First-principles data

O diffusion along the coincidence interface of W(001) with TiN(001), periodic interface cell with 8:9 surface cells, 45° between the lattices, TiN strain -0.2% × -0.2% by DFT-r2SCAN (remark: this method missed its lab check; an idealized interface) => energy difference between substitutional O and the most stable state of O there 0.55 eV, energy penalty for interstitial occupancy by O relative to its most stable state there 0.00 eV
O diffusion along the coincidence interface of Mo(110) with Si-terminated 3C-SiC(111), matched at 6:5 surface cells, rotated by 19.5°, SiC strained by 2.3% and 0.2% by DFT-r2SCAN (remark: this method missed its lab check; an idealized interface) => energy difference between substitutional O and the most stable state of O there 0.59 eV, energy penalty for interstitial occupancy by O relative to its most stable state there 0.00 eV